Calculated properties

According to r2SCAN ΔSCF on r2SCAN+rVV10 geometries, an N atom (bonded to 2 C and Hf, and to Hf of the surface) of intact adsorbed Hf(NEtMe)4 on hydroxylated ($\bar{1}$11) facet of m-HfO$_{2}$ bearing 2.3 terminal and 2.3 bridging OH groups plus 2.3 adsorbed H$_{2}$O per nm² (coverage 0.76 per nm²) (remark: its lab check passed, but had no case like this; at best metastable, as a reacted form is lower; a bond of the surface opens) has an E$_{B}$(N 1s) (adsorbate-free surface E$_{vac}$ = 0, calibrated to one experimental line) of 402.71 eV.